With PBE, we obtain for NaH2F3 (Cmcm) a bulk elastic modulus of 17 GPa.
With PBE, we obtain for antiperovskite Sc3InB (Pm-3m) a bulk elastic modulus of 78 GPa.
With PBE, we obtain for ilmenite-type LiAsO3 a bulk elastic modulus of 85 GPa.
Calculations on Mg2BN2Br (#12) with r2SCAN yield a bulk elastic modulus of 40 GPa.
With r2SCAN, we obtain for RuPdGa2 (Fm-3m) a bulk elastic modulus of 194 GPa.
With r2SCAN, we obtain for Zr2CuGa8 (#123) a bulk elastic modulus of 101 GPa.
Calculations on Ti3B4O (R-3m) with r2SCAN yield a bulk elastic modulus of 250 GPa.
With r2SCAN, we obtain for WON (P21/c) a bulk elastic modulus of 318 GPa.
With r²SCAN+rVV10, we obtain for CsAg2Br3 (Cmcm) a bulk elastic modulus of 16 GPa.
With PBE, we obtain for Pt2P (#139) a bulk elastic modulus of 187 GPa.
Calculations on NaCl with r2SCAN yield a bulk elastic modulus of 28 GPa. Experimentally, it has a bulk modulus of 24 GPa (NaCl structure, 298 K, adiabatic).
Calculations on TiMoNi2B2 (P21/m) with r2SCAN yield a bulk elastic modulus of 271 GPa.
Calculations on GdAuCd (P-62m) with r2SCAN yield a bulk elastic modulus of 85 GPa.
Calculations on W2MoN2 (#166) with r2SCAN yield a bulk elastic modulus of 369 GPa.
Calculations on AgAuIn2Te4 (Pbam) with r²SCAN+rVV10 yield a bulk elastic modulus of 24 GPa.
Calculations on Sc(CN2)Cl (Pmma) with r2SCAN yield a bulk elastic modulus of 33 GPa.
Calculations on Pd2ZnAl2 (#164) with r2SCAN yield a bulk elastic modulus of 136 GPa.
With r2SCAN, we obtain for Mg4ZnO5 (I4/m) a bulk elastic modulus of 172 GPa.
Calculations on SrIr2B2 (#70) with PBE yield a bulk elastic modulus of 167 GPa.
With r2SCAN, we obtain for Gd2LuAu2 (P4/mbm) a bulk elastic modulus of 78 GPa.
Calculations on Sr2Cr3As2O2 (#139) with r²SCAN+rVV10 yield a bulk elastic modulus of 80 GPa.
Calculations on ThNi2P2 (#129) with r2SCAN yield a bulk elastic modulus of 167 GPa.
Calculations on UO3 (#2) with r²SCAN+rVV10 yield a bulk elastic modulus of 66 GPa.
Calculations on TlMgCl3 (Pm-3m) with r²SCAN+rVV10 yield a bulk elastic modulus of 41 GPa.